Calculated properties

1. KRbAgRhF₆ (#216): r2SCAN+D3(BJ) mean clamped-ion dielectric constant 3.210, mean long-wavelength refractive index 1.792, linear birefringence (e-ray index minus o-ray index) 0.000
2. KRb₂P (#225): PBEsol (remark: doubtful) mean clamped-ion dielectric constant 6.790, mean long-wavelength refractive index 2.606
3. Pb₂SnZnSe₄ (#6): PBEsol (remark: doubtful) mean clamped-ion dielectric constant 10.49, mean long-wavelength refractive index 3.238
4. LiCu3SSe (P3m1): PBEsol (remark: doubtful) mean clamped-ion dielectric constant 8.986, mean long-wavelength refractive index 2.998